At the PBEsol level, Pb substituting for Sn (5-fold site) in Ba2Pd4Sn3Bi [C222] (1 in 9) shows a substitution energy of 0.57 eV.